Calculated properties

near-interfacial O atom occupying one C site in a stack of SiO2 on the polar planes of 4H-SiC, z = 3.6 Å on the 4H-SiC side of interface 2 (C-face (000-1) 4H-SiC against SiO2), bonded to 4 Si atoms | HSE06 (remark: one site in one model; a metastable level; this method missed its lab check) | optical charge-transition level from charge +2 to +1, relative to the 4H-SiC VBM 2.03 eV | ionic relaxation energy in charge state +1 after a vertical transition from charge state +2 0.43 eV | optical charge-transition level from charge +1 to +2, relative to the 4H-SiC VBM 0.97 eV | ionic relaxation energy in charge state +2 after a vertical transition from charge state +1 0.62 eV | ΔQ between the relaxed geometries of charge states +2 and +1 1.4 amu^½ Å